1. monoclinic strontium yttrium niobate (P2₁/c): B3LYP static dielectric constant κ 33.1 [measured: static permittivity 32 (ceramic, microwave frequency)]
2. chalcopyrite ZnSiAs2 (I-42d): B3LYP static dielectric constant κ 12.5